Relaxed structures from a DFT study of an O vacancy near the interface of orthorhombic HfO2(100) on amorphous SiO2

They can include metastable forms and reference structures, such as a clean host or a free molecule. Learned potentials proposed many of the starting structures, and made any amorphous part.

A periodic cell (Hf50O173Si37, charge +1, net moment 1 μB), relaxed in r2SCAN:
260
Lattice="11.2608 0 0 0.0512 11.2991 0 0 0 25.829" pbc="T T T"
O 9.633 7.971 0.015
O 11.142 10.221 0.029
O 2.867 6.016 0.116
O 6.683 1.093 0.162
O 4.917 7.67 0.204
O 9.249 1.913 0.316
O 0.334 6.76 0.324
O 7.222 8.842 0.278
O 2.428 10.912 0.378
O 4.834 4.136 0.495
Hf 2.397 1.815 0.925
Hf 1.095 4.963 0.942
Hf 9.069 4.118 0.963
Hf 3.529 9.289 1.068
Hf 11.248 8.573 1.179
Hf 4.593 5.915 1.259
Hf 6.793 10.69 1.251
Hf 10.41 0.605 1.427
Hf 5.875 2.783 1.389
Hf 8.186 7.373 1.407
O 8.745 10.69 1.749
O 4.207 1.594 1.803
O 10.865 3.687 1.846
O 6.529 6.177 1.9
O 1.853 8.398 1.9
O 0.928 1.081 2.449
O 2.002 3.362 2.442
O 5.312 10.032 2.396
O 7.654 3.322 2.464
O 3.158 5.55 2.583
O 8.849 5.584 2.579
O 4.149 7.845 2.643
O 9.894 7.889 2.552
O 6.453 1.003 2.736
O 10.994 10.18 2.666
O 0.723 6.089 2.962
O 7.481 8.601 3.015
O 3.012 10.67 3.016
O 9.746 1.606 3.123
O 5.271 3.954 3.143
Hf 4.585 0.494 3.605
Hf 0.223 2.823 3.613
Hf 2.409 7.28 3.613
Hf 7.017 5.095 3.665
Hf 9.245 9.647 3.704
Hf 3.353 4.015 3.903
Hf 5.628 8.543 3.947
Hf 7.903 1.8 4.034
Hf 10.263 6.271 4.01
Hf 1.252 10.835 3.97
O 3.507 1.971 4.478
O 10.273 4.207 4.521
O 5.762 6.466 4.51
O 1.251 8.746 4.49
O 8.066 11.035 4.52
O 0.5 1.28 5.025
O 5.049 10.298 5.01
O 7.202 3.562 5.116
O 2.897 5.708 5.101
O 9.54 8.059 5.051
O 1.655 3.535 5.196
O 8.431 5.795 5.203
O 3.891 8.071 5.234
O 10.675 10.331 5.247
O 6.16 1.26 5.321
O 0.244 6.504 5.689
O 6.9 8.756 5.687
O 2.464 11.056 5.707
O 9.107 2.018 5.765
Hf 2.302 1.805 6.269
Hf 9.073 4.069 6.296
Hf 4.557 6.424 6.307
Hf 0.085 8.598 6.253
Hf 6.837 10.809 6.263
Hf 10.328 0.626 6.605
Hf 1.378 5.099 6.648
Hf 8.098 7.387 6.59
Hf 3.635 9.668 6.606
Hf 5.904 2.791 6.71
O 6.404 6.175 7.093
O 1.925 8.521 7.123
O 4.122 1.735 7.183
O 10.906 3.958 7.157
O 8.644 10.773 7.154
O 0.843 1.128 7.586
O 9.884 7.912 7.622
O 7.641 3.404 7.742
O 3.165 5.64 7.66
O 5.402 10.207 7.65
O 8.751 5.657 7.819
O 4.282 7.947 7.824
O 11.003 10.17 7.799
O 1.996 3.373 7.902
O 6.505 1.162 7.951
O 5.227 3.953 8.344
O 0.78 6.223 8.334
O 7.507 8.515 8.322
O 9.754 1.72 8.422
O 3.072 10.774 8.37
Hf 0.193 2.87 8.935
Hf 6.932 5.194 8.898
Hf 2.5 7.404 8.867
Hf 9.198 9.695 8.864
Hf 4.727 0.63 8.959
Hf 1.22 10.789 9.139
Hf 10.183 6.392 9.171
Hf 3.42 4.018 9.337
Hf 5.694 8.672 9.292
Hf 7.928 1.909 9.362
O 1.207 8.724 9.635
O 5.682 6.572 9.66
O 10.272 4.317 9.807
O 8.222 11.197 9.925
O 3.518 1.948 9.966
O 0.623 1.22 10.101
O 2.724 5.809 10.227
O 9.569 8.133 10.211
O 10.669 10.339 10.337
O 5.124 10.425 10.255
O 7.271 3.697 10.393
O 8.384 5.948 10.373
O 3.872 8.161 10.489
O 6.158 1.442 10.597
O 1.604 3.528 10.592
O 6.974 8.911 10.944
O 4.648 4.283 11.012
O 11.267 6.535 11.001
O 9.113 2.188 11.148
O 2.251 10.812 11.098
Hf 4.448 6.38 11.415
Hf 0.14 8.632 11.424
Hf 2.174 1.548 11.501
Hf 9.01 4.261 11.482
Hf 9.982 0.404 11.673
Hf 6.719 10.92 11.656
Hf 1.239 5.252 11.838
Hf 8.219 7.531 11.827
Hf 5.9 3.036 12.097
O 6.364 6.33 12.13
O 1.839 8.201 12.263
Hf 3.358 9.479 12.284
O 10.823 3.976 12.486
O 0.302 1.474 12.608
O 8.458 11.024 12.556
O 3.023 5.784 12.804
O 3.491 0.989 12.92
O 9.883 8.155 12.861
O 10.991 10.28 12.911
O 8.768 5.784 12.961
O 6.102 1.256 13.107
O 4.612 7.724 13.125
O 5.192 10.343 13.065
O 1.905 3.274 13.232
O 7.469 3.782 13.2
Si 0.29 2.871 13.402
Si 6.09 7.198 13.546
O 7.283 8.239 13.522
O 4.542 3.412 13.554
Si 4.801 0.501 13.761
O 0.814 5.84 13.753
Si 10.333 9.251 14.002
Si 7.811 5.131 14.129
O 2.726 9.851 14.142
Si 2.296 6.109 14.299
Si 3.168 3.495 14.363
O 6.467 5.978 14.59
O 0.342 8.684 14.805
O 10.994 2.694 14.855
O 9.2 9.604 15.098
O 2.898 4.871 15.155
O 2.581 7.427 15.16
Si 1.911 8.908 15.157
O 4.762 0.67 15.384
O 2.845 2.324 15.436
O 8.7 4.97 15.459
O 0.39 0.297 15.94
Si 11.03 1.762 16.18
Si 4.086 1.822 16.345
O 9.491 7.353 16.406
O 5.021 3.159 16.497
O 9.479 1.555 16.587
Si 9.201 8.944 16.598
Si 9.398 5.769 16.7
O 1.836 9.522 16.671
O 10.797 5.019 17.031
Si 0.597 10.463 17.118
O 0.561 2.626 17.292
O 7.466 3.097 17.256
O 7.778 9.162 17.392
O 10.451 9.661 17.366
Si 6.008 3.6 17.705
Si 8.652 2.183 17.823
O 3.66 1.395 17.854
Si 11.056 3.808 18.094
O 6.068 5.175 18.107
O 8.611 5.573 18.08
O 0.931 11.296 18.468
O 7.986 0.985 18.665
O 9.694 3.105 18.666
Si 7.061 8.922 18.858
O 5.537 2.773 19.01
Si 7.311 5.818 18.969
O 5.445 9.074 19.142
Si 4.238 1.865 19.316
O 0.685 4.312 19.317
O 7.291 7.388 19.258
O 1.27 6.897 19.663
Si 8.412 0.104 19.945
O 7.782 9.946 19.883
Si 0.331 10.945 19.927
O 10.045 11.289 19.987
O 4.711 0.56 20.119
O 0.525 9.364 20.058
Si 1.152 5.433 20.347
O 3.276 2.673 20.365
O 7.449 5.074 20.392
O 3.067 8.736 20.391
Si 1.534 8.232 20.547
Si 4.678 8.797 20.566
O 2.612 5.11 20.932
O 0.99 0.473 21.103
O 5.068 4.369 21.176
O 7.982 0.895 21.264
O 5.191 7.441 21.298
Si 3.559 3.914 21.406
O 0.148 5.521 21.623
Si 4.686 0.189 21.698
Si 6.569 4.631 21.666
O 5.066 9.919 21.677
O 1.055 7.934 22.075
O 7.216 3.28 22.248
O 3.258 0.44 22.354
Si 7.228 1.685 22.412
Si 1.687 0.672 22.526
O 5.736 1.084 22.54
O 6.477 5.779 22.814
Si 0.422 6.614 22.791
Si 5.451 7.036 22.846
O 3.386 3.677 23.013
O 1.394 2.145 23.14
O 4.059 6.727 23.598
O 1.22 10.888 23.633
O 10.33 6.756 23.661
O 6.166 8.228 23.714
O 8.072 1.427 23.78
O 1.582 6.197 23.826
Si 2.521 2.851 24.107
Si 2.79 6.962 24.603
O 3.32 1.735 24.946
O 2.611 8.483 25.141
Si 10.129 6.425 25.247
Si 5.862 8.695 25.209
Si 1.124 11.06 25.216
Si 7.881 1.937 25.269
O 1.877 3.567 25.484
O 10.623 4.777 25.511
O 5.19 10.118 25.605
O 0.57 1.229 25.749
O 7.387 3.432 25.653
O 8.581 5.881 25.806

A periodic cell (Hf50O173Si37, charge +2), relaxed in r2SCAN:
260
Lattice="11.2608 0 0 0.0512 11.2991 0 0 0 25.829" pbc="T T T"
O 9.619 7.971 0.013
O 11.123 10.217 0.023
O 2.857 6.008 0.094
O 6.658 1.1 0.186
O 4.901 7.683 0.196
O 9.223 1.917 0.325
O 0.315 6.752 0.318
O 7.207 8.842 0.278
O 2.409 10.907 0.368
O 4.811 4.132 0.543
Hf 2.388 1.798 0.894
Hf 1.075 4.948 0.9
Hf 9.047 4.122 0.961
Hf 3.517 9.284 1.047
Hf 4.576 5.935 1.247
Hf 11.242 8.566 1.165
Hf 6.782 10.684 1.252
Hf 10.393 0.6 1.414
Hf 5.866 2.781 1.417
Hf 8.176 7.373 1.403
O 8.734 10.685 1.75
O 4.175 1.626 1.846
O 10.836 3.695 1.845
O 6.51 6.184 1.918
O 1.847 8.389 1.918
O 0.905 1.081 2.445
O 1.958 3.355 2.392
O 5.299 10.032 2.396
O 7.637 3.326 2.498
O 9.893 7.883 2.546
O 3.125 5.565 2.553
O 8.838 5.589 2.581
O 4.14 7.837 2.641
O 10.989 10.174 2.656
O 6.432 1.002 2.757
O 0.723 6.08 2.965
O 7.478 8.602 3.015
O 3.001 10.698 3.016
O 9.726 1.596 3.128
O 5.253 3.969 3.203
Hf 4.572 0.487 3.622
Hf 0.18 2.814 3.604
Hf 2.39 7.279 3.604
Hf 7.011 5.101 3.676
Hf 9.252 9.637 3.697
Hf 3.293 3.977 3.793
Hf 5.624 8.531 3.93
Hf 10.262 6.265 4.002
Hf 1.235 10.84 3.962
Hf 7.888 1.79 4.05
O 3.599 2.037 4.546
O 10.252 4.202 4.525
O 5.766 6.467 4.541
O 1.261 8.764 4.488
O 8.077 11.022 4.516
O 0.498 1.28 5.029
O 5.055 10.277 5.005
O 3.08 5.57 5.137
O 9.557 8.043 5.051
O 1.639 3.531 5.156
O 7.139 3.57 5.173
O 8.438 5.786 5.211
O 3.861 8.079 5.23
O 10.678 10.329 5.248
O 6.189 1.21 5.352
O 0.332 6.511 5.643
O 6.898 8.729 5.68
O 2.492 11.091 5.684
O 9.092 2.023 5.776
Hf 2.301 1.811 6.269
Hf 9.08 4.068 6.309
Hf 4.57 6.518 6.345
Hf 0.099 8.601 6.251
Hf 6.862 10.746 6.262
Hf 10.333 0.628 6.612
Hf 1.405 5.096 6.643
Hf 8.118 7.379 6.596
Hf 3.633 9.7 6.608
Hf 5.995 2.674 6.793
O 6.411 6.189 7.095
O 1.935 8.547 7.128
O 4.142 1.754 7.194
O 10.921 3.971 7.151
O 8.659 10.771 7.157
O 0.855 1.131 7.585
O 9.905 7.901 7.618
O 3.182 5.675 7.659
O 5.406 10.222 7.654
O 7.683 3.386 7.796
O 8.75 5.658 7.822
O 4.289 7.984 7.824
O 11.011 10.175 7.801
O 2.022 3.38 7.877
O 6.541 1.139 7.997
O 5.215 3.991 8.227
O 0.793 6.22 8.321
O 7.52 8.534 8.307
O 9.778 1.715 8.428
O 3.078 10.793 8.368
Hf 0.212 2.876 8.936
Hf 6.944 5.195 8.904
Hf 2.505 7.416 8.876
Hf 9.217 9.696 8.876
Hf 4.726 0.62 8.988
Hf 1.224 10.793 9.149
Hf 10.199 6.386 9.177
Hf 3.434 4.027 9.337
Hf 5.715 8.681 9.305
Hf 7.975 1.907 9.414
O 5.698 6.583 9.649
O 1.208 8.727 9.634
O 10.276 4.31 9.803
O 8.255 11.195 9.947
O 3.538 1.961 9.97
O 0.639 1.229 10.101
O 2.735 5.813 10.222
O 9.582 8.131 10.208
O 10.688 10.34 10.349
O 5.129 10.424 10.273
O 7.279 3.7 10.402
O 8.395 5.948 10.374
O 3.884 8.164 10.477
O 6.178 1.435 10.612
O 1.623 3.536 10.572
O 6.995 8.918 10.938
O 4.684 4.29 10.968
O 11.279 6.531 10.997
O 2.265 10.818 11.094
O 9.129 2.189 11.173
Hf 4.456 6.389 11.411
Hf 0.152 8.629 11.435
Hf 2.186 1.55 11.509
Hf 9.019 4.27 11.498
Hf 9.996 0.393 11.696
Hf 6.732 10.919 11.682
Hf 1.254 5.253 11.844
Hf 8.231 7.532 11.832
Hf 5.912 3.036 12.107
O 6.371 6.338 12.124
O 1.858 8.199 12.252
Hf 3.369 9.487 12.299
O 10.838 3.979 12.481
O 0.319 1.473 12.607
O 8.468 11.026 12.577
O 3.043 5.783 12.8
O 3.505 0.981 12.917
O 9.893 8.153 12.861
O 11.004 10.272 12.921
O 8.774 5.788 12.967
O 6.112 1.261 13.12
O 4.62 7.735 13.114
O 5.209 10.344 13.079
O 1.913 3.279 13.225
O 7.478 3.788 13.201
Si 0.298 2.871 13.405
O 4.54 3.422 13.531
Si 6.096 7.206 13.543
O 7.289 8.248 13.512
O 0.832 5.847 13.748
Si 4.812 0.502 13.775
Si 10.342 9.242 14.013
Si 7.815 5.136 14.14
O 2.727 9.854 14.142
Si 2.314 6.114 14.3
Si 3.175 3.498 14.362
O 6.469 5.986 14.585
O 10.988 2.688 14.849
O 0.354 8.667 14.803
O 9.206 9.596 15.099
O 2.911 4.873 15.152
O 2.603 7.432 15.155
Si 1.919 8.907 15.165
O 4.766 0.671 15.393
O 2.852 2.321 15.423
O 8.698 4.972 15.467
O 0.383 0.291 15.932
Si 11.021 1.756 16.178
Si 4.085 1.826 16.349
O 9.489 7.351 16.408
O 5.016 3.166 16.494
O 9.47 1.55 16.582
Si 9.2 8.941 16.605
Si 9.399 5.769 16.712
O 1.839 9.525 16.672
O 10.798 5.017 17.031
Si 0.595 10.464 17.117
O 7.461 3.098 17.249
O 0.558 2.621 17.282
O 7.776 9.165 17.392
O 10.453 9.656 17.364
Si 6.006 3.605 17.704
Si 8.644 2.182 17.819
O 3.65 1.399 17.852
Si 11.054 3.801 18.09
O 6.069 5.178 18.107
O 8.614 5.572 18.091
O 0.873 0 18.464
O 7.973 0.991 18.666
O 9.691 3.1 18.66
Si 7.053 8.925 18.857
O 5.53 2.775 19.006
Si 7.31 5.822 18.974
O 5.435 9.072 19.129
Si 4.231 1.867 19.314
O 0.684 4.3 19.314
O 7.288 7.393 19.259
O 1.254 6.892 19.654
Si 8.4 0.109 19.946
O 7.762 9.954 19.885
Si 0.317 10.941 19.919
O 10.033 11.287 19.98
O 4.704 0.561 20.114
O 0.511 9.36 20.05
Si 1.138 5.429 20.34
O 3.267 2.674 20.361
O 7.444 5.08 20.399
O 3.054 8.732 20.379
Si 1.52 8.229 20.535
Si 4.665 8.794 20.55
O 2.594 5.113 20.939
O 0.979 0.468 21.094
O 5.057 4.38 21.164
O 7.98 0.902 21.269
O 5.179 7.438 21.285
Si 3.551 3.918 21.394
O 0.127 5.518 21.614
Si 4.677 0.182 21.689
Si 6.556 4.634 21.665
O 5.052 9.912 21.667
O 1.045 7.931 22.067
O 7.192 3.281 22.257
O 3.251 0.432 22.353
Si 7.212 1.685 22.411
Si 1.679 0.661 22.512
O 5.725 1.073 22.539
O 6.453 5.779 22.818
Si 0.4 6.613 22.775
Si 5.436 7.041 22.831
O 3.386 3.674 23.005
O 1.39 2.131 23.135
O 4.037 6.751 23.586
O 1.208 10.877 23.622
O 10.31 6.759 23.653
O 6.154 8.232 23.705
O 8.043 1.431 23.792
O 1.553 6.195 23.822
Si 2.521 2.842 24.085
Si 2.766 6.96 24.586
O 3.325 1.734 24.94
Si 10.107 6.425 25.233
O 2.578 8.476 25.153
Si 5.853 8.703 25.195
Si 1.103 11.052 25.2
Si 7.853 1.94 25.277
O 1.863 3.553 25.461
O 10.595 4.772 25.499
O 5.178 10.123 25.604
O 0.552 1.221 25.739
O 7.357 3.433 25.679
O 8.561 5.884 25.805

A periodic cell (Hf50O173Si37), relaxed in r2SCAN:
260
Lattice="11.2608 0 0 0.0512 11.2991 0 0 0 25.829" pbc="T T T"
O 9.63 7.978 0.015
O 11.152 10.227 0.029
O 6.696 1.079 0.142
O 2.858 6.019 0.164
O 4.917 7.652 0.212
O 9.259 1.909 0.304
O 0.326 6.761 0.332
O 7.223 8.838 0.273
O 2.438 10.92 0.386
O 4.836 4.135 0.463
Hf 2.401 1.844 0.94
Hf 1.077 4.95 0.948
Hf 9.059 4.12 0.962
Hf 3.534 9.3 1.091
Hf 11.248 8.579 1.185
Hf 4.602 5.893 1.282
Hf 6.802 10.688 1.252
Hf 10.42 0.614 1.435
Hf 5.874 2.782 1.369
Hf 8.186 7.375 1.415
O 8.753 10.697 1.745
O 4.22 1.579 1.779
O 10.852 3.688 1.842
O 6.537 6.173 1.887
O 1.849 8.409 1.895
O 0.948 1.088 2.449
O 7.668 3.316 2.433
O 2.01 3.394 2.414
O 5.317 10.045 2.396
O 8.847 5.587 2.579
O 4.15 7.874 2.643
O 9.894 7.896 2.555
O 6.465 1.006 2.72
O 3.23 5.559 2.668
O 10.997 10.189 2.67
O 0.729 6.091 2.952
O 7.479 8.619 3.004
O 3.019 10.66 3.017
O 9.762 1.61 3.118
O 5.293 3.939 3.092
Hf 4.595 0.505 3.598
Hf 0.263 2.839 3.605
Hf 2.421 7.288 3.617
Hf 7.008 5.088 3.667
Hf 9.242 9.656 3.708
Hf 7.916 1.806 4.019
Hf 3.428 4.044 4.019
Hf 10.269 6.268 4.01
Hf 5.628 8.559 3.962
Hf 1.264 10.837 3.976
O 3.47 1.954 4.442
O 10.285 4.209 4.513
O 5.783 6.495 4.485
O 1.247 8.745 4.495
O 8.061 11.049 4.521
O 0.505 1.287 5.016
O 9.532 8.067 5.045
O 5.044 10.313 5.015
O 7.244 3.553 5.075
O 2.796 5.769 5.12
O 1.656 3.542 5.196
O 8.43 5.799 5.203
O 3.908 8.052 5.236
O 10.671 10.337 5.244
O 6.139 1.294 5.298
O 0.198 6.502 5.712
O 6.913 8.785 5.687
O 2.457 11.047 5.715
O 9.116 2.016 5.758
Hf 0.077 8.597 6.249
Hf 2.308 1.813 6.261
Hf 9.068 4.068 6.287
Hf 4.562 6.322 6.268
Hf 6.824 10.858 6.268
Hf 10.329 0.631 6.595
Hf 5.821 2.887 6.632
Hf 8.089 7.398 6.58
Hf 3.637 9.641 6.601
Hf 1.373 5.105 6.651
O 6.407 6.183 7.092
O 1.913 8.515 7.124
O 4.12 1.729 7.171
O 10.899 3.952 7.156
O 8.64 10.78 7.153
O 0.838 1.134 7.579
O 9.87 7.925 7.623
O 5.399 10.202 7.64
O 7.605 3.422 7.703
O 3.152 5.636 7.684
O 8.754 5.659 7.818
O 4.267 7.947 7.844
O 11.001 10.172 7.795
O 6.501 1.153 7.938
O 1.984 3.374 7.91
O 0.769 6.229 8.339
O 7.502 8.514 8.331
O 9.74 1.731 8.416
O 5.225 3.95 8.375
O 3.071 10.771 8.366
Hf 4.729 0.638 8.934
Hf 0.183 2.871 8.927
Hf 6.927 5.197 8.885
Hf 2.502 7.402 8.859
Hf 9.192 9.701 8.855
Hf 1.221 10.788 9.125
Hf 10.174 6.4 9.165
Hf 7.899 1.916 9.32
Hf 3.412 4.029 9.326
Hf 5.681 8.671 9.276
O 1.208 8.729 9.638
O 5.673 6.569 9.666
O 10.273 4.326 9.809
O 8.221 11.205 9.927
O 3.513 1.949 9.958
O 0.623 1.219 10.092
O 2.717 5.815 10.238
O 9.562 8.14 10.213
O 5.128 10.43 10.238
O 10.664 10.344 10.329
O 7.267 3.7 10.38
O 8.377 5.953 10.371
O 3.869 8.165 10.511
O 6.151 1.45 10.588
O 1.594 3.53 10.596
O 4.635 4.283 11.024
O 11.259 6.542 11.004
O 6.965 8.912 10.953
O 9.104 2.194 11.136
O 2.25 10.812 11.096
Hf 4.447 6.38 11.417
Hf 0.133 8.64 11.415
Hf 2.171 1.552 11.485
Hf 9.008 4.259 11.467
Hf 6.715 10.924 11.636
Hf 9.962 0.411 11.653
Hf 1.231 5.255 11.829
Hf 8.213 7.534 11.821
Hf 5.895 3.038 12.079
O 6.364 6.327 12.135
O 1.824 8.21 12.276
Hf 3.351 9.477 12.27
O 10.814 3.977 12.49
O 0.29 1.474 12.597
O 8.449 11.028 12.554
O 3.013 5.785 12.805
O 3.481 0.997 12.918
O 9.876 8.159 12.862
O 10.98 10.289 12.906
O 8.768 5.783 12.957
O 6.096 1.258 13.095
O 4.609 7.715 13.139
O 5.182 10.345 13.051
O 1.901 3.272 13.229
O 7.464 3.779 13.195
Si 0.287 2.868 13.393
O 7.284 8.232 13.532
O 4.543 3.411 13.559
Si 6.089 7.194 13.55
Si 4.795 0.504 13.745
O 0.803 5.837 13.755
Si 10.327 9.259 13.993
Si 7.81 5.128 14.117
O 2.731 9.851 14.144
Si 2.286 6.106 14.295
Si 3.164 3.495 14.354
O 6.469 5.972 14.595
O 0.334 8.699 14.807
O 11.009 2.688 14.857
Si 1.91 8.907 15.147
O 9.199 9.607 15.102
O 2.89 4.868 15.152
O 2.567 7.422 15.161
O 4.763 0.673 15.373
O 2.841 2.327 15.436
O 8.701 4.964 15.451
O 0.395 0.292 15.954
Si 11.036 1.759 16.179
Si 4.087 1.822 16.332
O 9.497 7.348 16.403
O 5.019 3.162 16.494
O 9.482 1.554 16.581
Si 9.206 8.938 16.595
Si 9.397 5.763 16.689
O 1.84 9.511 16.669
O 10.793 5.01 17.031
Si 0.604 10.451 17.122
O 7.466 3.097 17.243
O 0.556 2.618 17.304
O 7.782 9.148 17.397
O 10.454 9.653 17.371
Si 6.009 3.601 17.696
O 3.669 1.389 17.844
Si 8.646 2.179 17.811
Si 11.047 3.803 18.097
O 6.069 5.174 18.106
O 8.61 5.574 18.073
O 0.95 11.267 18.48
O 7.974 0.98 18.649
O 9.683 3.099 18.665
Si 7.062 8.913 18.862
O 5.545 2.77 19.002
Si 7.315 5.812 18.969
O 5.445 9.056 19.146
Si 4.246 1.86 19.306
O 0.664 4.31 19.327
O 7.295 7.381 19.272
O 1.252 6.894 19.67
Si 8.407 0.105 19.932
O 7.775 9.947 19.882
Si 0.326 10.936 19.934
O 10.041 11.292 19.955
O 4.725 0.558 20.11
O 0.503 9.355 20.094
O 3.281 2.669 20.349
O 7.454 5.063 20.387
Si 1.147 5.428 20.355
O 3.058 8.733 20.375
Si 1.527 8.226 20.558
Si 4.668 8.785 20.569
O 2.617 5.105 20.909
O 0.966 0.471 21.115
O 7.987 0.902 21.249
O 5.069 4.366 21.162
O 5.164 7.431 21.313
Si 3.56 3.909 21.395
O 0.164 5.509 21.645
Si 4.685 0.187 21.69
Si 6.567 4.626 21.663
O 5.053 9.914 21.672
O 1.08 7.917 22.09
O 7.208 3.272 22.243
O 3.253 0.45 22.328
Si 7.233 1.678 22.409
Si 1.683 0.677 22.531
O 5.743 1.069 22.534
O 6.476 5.775 22.806
Si 0.44 6.603 22.815
Si 5.439 7.023 22.861
O 3.385 3.671 22.997
O 1.391 2.154 23.128
O 4.06 6.692 23.624
O 1.234 10.895 23.643
O 10.34 6.761 23.666
O 6.151 8.221 23.718
O 8.085 1.421 23.766
O 1.593 6.184 23.851
Si 2.518 2.856 24.104
Si 2.797 6.953 24.641
O 3.316 1.741 24.938
O 2.62 8.48 25.144
Si 5.854 8.683 25.221
Si 1.138 11.07 25.23
Si 7.893 1.928 25.261
Si 10.129 6.43 25.255
O 1.873 3.582 25.463
O 10.619 4.779 25.504
O 7.394 3.425 25.626
O 5.185 10.108 25.608
O 0.58 1.24 25.753
O 8.58 5.887 25.803
